DFT results

We ran BEEF-vdW on rev-vdW-DF2 geometries on an ordered monolayer of C6H6O (R-OH → RO* + ½ H2, R = phenyl) on bare Ta(110) (4.35 molecules per nm², 2 per cell) (remark: this kind of calculation missed its lab check; such changes were mostly too negative; a ring has leant over, and binds through its carbons) and found that its ΔWF upon coating is -1.80 eV.
We ran rev-vdW-DF2 on an ordered monolayer of the thiol C11H22S (R-SH → RS* + H*, R = undec-10-enyl, H* on a surface anion) on rutile SnO₂, clean (110) surface (coverage 4.66 molecules nm⁻², 2 per surface cell) (remark: this kind of calculation missed its lab check; sensitive to the slab's thickness; such changes were mostly too negative; may be far off, as the layer closes the slab's gap) and found that its work function change upon coating (vacuum level shift, no band bending) is -2.36 eV.
We ran BEEF-vdW on rev-vdW-DF2 geometries on an ordered monolayer of the carboxylic acid C5H10O2 (R-COOH → RCOO* + ½ H2, R = butyl) on bare Ni(111) surface (coverage 4.81 molecules nm⁻², 1 per surface cell) (remark: this kind of calculation missed its lab check; such changes were mostly too negative) and found that its ΔWF upon coating is -1.36 eV.
When an ordered monolayer of the phosphonic acid C2H7O3P (R-PO(OH)2 → RPO3H* + ½ H2, R = ethyl) on bare Pt(111) surface (coverage 4.28 molecules nm⁻², 2 per surface cell) is calculated with optB88-vdW on rev-vdW-DF2 geometries (remark: this kind of calculation missed its lab check; such changes were mostly too negative; noisy by about 0.05 eV), the ΔWF upon coating is -2.03 eV.
We ran BEEF-vdW on rev-vdW-DF2 geometries on an ordered monolayer of the silanetriol C6H8O3Si (O-H* + R-Si(OH)3 → O-Si(OH)2R* + H2O, R = phenyl) on α-Al₂O₃(11̄02), hydroxylated with 4.1 singly coordinated (terminal) OH and 4.1 bridging OH per nm² (coverage 4.11 molecules nm⁻², 2 per surface cell) (remark: this kind of calculation missed its lab check; such changes were mostly too negative; the silanes aren't cross-linked; protons moved, so the layer isn't quite the equation's product) and found that its work function change upon coating (vacuum level shift, no band bending) is -0.12 eV.
When an ordered monolayer of the carboxylic acid C12H22O2 (R-COOH → RCOO* + ½ H2, R = undec-10-enyl) on bare Cu(100) surface (coverage 4.51 molecules nm⁻², 2 per surface cell) is calculated with r2SCAN+rVV10 on rev-vdW-DF2 geometries (remark: this kind of calculation missed its lab check; such changes were mostly too negative), the ΔWF upon coating is -0.43 eV.
When an ordered monolayer of the phosphonic acid C4H11O3P (R-PO(OH)2 → RPO3H* + ½ H2, R = butyl) on bare Rh(111) surface (coverage 4.6 molecules nm⁻², 2 per surface cell) is calculated with optB88-vdW on rev-vdW-DF2 geometries (remark: this kind of calculation missed its lab check; such changes were mostly too negative; noisy by about 0.05 eV), the ΔWF upon coating is -1.51 eV.
We ran BEEF-vdW on rev-vdW-DF2 geometries on an ordered monolayer of the thiol C11H25NS (R-SH → RS* + H*, R = 11-aminoundecyl, H* on a surface anion) on bare GaN(10-10) (3.04 molecules per nm², 1 per cell) (remark: this kind of calculation missed its lab check; such changes were mostly too negative) and found that its work function change upon coating (vacuum level shift, no band bending) is -0.86 eV.